Calculated properties

Within DFT-r2SCAN, a (001) slab of BiPd$_{2}$Tb$_{5}$ (space group I4/mcm) (remark: on the Bi side of (001), S next to Tb, H to Bi and Tb) is found to have a ΔE‡_diss(H$_{2}$S*, r²SCAN) of 0.12 eV and a TS energy for H$_{2}$S bond scission calculated with the r2SCAN meta-GGA of -0.713 eV.